{"compound": "Mo growth on Mo(111) by thermal ALD, half-cycle A: MoF₆, half-cycle B: HCOOH", "system": "doses: 10 Pa for 2 s then 100 Pa for 10 s, with 5 s purges", "method": "a mean-field microkinetic model on rev-vdW-DF2 (worse than guessing on published processes)", "remark": "this model missed its lab check; saturation is unsure, as dense layers rebuild the surface; etching; that may be false, as this functional puts deposition too far uphill", "net growth per cycle (GPC) of Mo at 200 °C [atoms/nm²]": -2.4, "net growth per cycle (GPC) of Mo at 300 °C [atoms/nm²]": -5.1}
{"compound": "thermal ALD of MoSi2 on Mo/Si-terminated tetragonal MoSi2(110) from Mo(C6H6)2, then SiCl4, then H2", "system": "doses: 10 Pa for 2 s then 100 Pa for 10 s then 100 Pa for 10 s, with 5 s purges", "method": "a mean-field microkinetic model on optB88-vdW//rev-vdW-DF2 (worse than guessing on published processes)", "remark": "this model missed its lab check; the model has no sink for the precursor's carbon, so any that stays limits growth; no growth of MoSi2; that may be false, as this functional puts deposition too far uphill; the lack of growth may be false, as a ligand can't leave in the model", "net growth per cycle (GPC) of Mo at 100 °C [atoms/nm²]": 0.00, "net growth per cycle (GPC) of Si at 100 °C [atoms/nm²]": -0.076}